DFT results

Q: What does r2SCAN give for Na2HI (P4/nmm)?
A: The nearest neighbours (Na–H) is 2.29 Å and the nearest neighbours (Na–I) is 3.20 Å.

Task: estimate the r2SCAN result for NdHo3S6 (P21/m).
Answer: elastic constant (C11) 132 GPa, elastic constant (C12) 39.1 GPa, elastic constant (C13) 57.9 GPa, elastic constant (C22) 138 GPa, elastic constant (C23) 52.9 GPa and elastic constant (C33) 143 GPa

Q: What does r2SCAN give for Cs2YbF5 (C2/m)?
A: The distance to the next valence band of its spin is 0.00 eV and the distance to the valence top of the other spin is 0.94 eV.

Task: estimate the r2SCAN result for TiNi4Ir (#216).
Answer: mean Bader charge (Ti) 1.60 e, mean Bader charge (Ni) -0.18 e and mean Bader charge (Ir) -0.89 e

Task: estimate the r²SCAN+U result for ZnCrSiO5 (#2).
Answer: nearest neighbours (Si–O) 1.62 Å, nearest neighbours (Cr–O) 1.84 Å and nearest neighbours (Zn–O) 1.97 Å

Q: What does r2SCAN give for RhAsS (Pmn21)?
A: The electron mass (along c) is 0.39 m_e, the electron mass (along b) is 0.47 m_e and the electron mass (along a) is 0.57 m_e.

Q: What does HSE06 give for ScOF (#14)?
A: The calculated band gap is 6.54 eV.

Q: What does r²SCAN shifted to the HSE06 gap give for Cs5KF6 (#12)?
A: The onset of direct absorption at 1 per μm is 7.64 eV, the calculated onset above band gap is 0.32 eV, the onset of direct absorption at 10 per μm is 8.42 eV, the direct absorption at 589 nm is 0.00 per μm and the efficiency of an ideal solar cell 0.5 μm thick by direct absorption is 0.0 %.

Task: estimate the r2SCAN result for MgIn3Sn4 (P4/mmm).
Answer: interband ε2 (3 eV) 7.4 and interband ε2 (5 eV) 1.5

Task: estimate the r2SCAN result for CaLaPd10 (Pmmm).
Answer: states at the Fermi level 0.97 per eV per atom

Q: What does r2SCAN give for LuPd2Ge (#62)?
A: The nearest neighbours (Pd–Ge) is 2.50 Å and the nearest neighbours (Lu–Ge) is 2.93 Å.

Q: What does r²SCAN+SOC give for C20H20N4 (#2)?
A: The valence spin splitting is 0.00 meV, the valence spin splitting coefficient α is 0.00 eV Å, the conduction spin splitting is 0.00 meV and the conduction spin splitting coefficient α is 0.00 eV Å.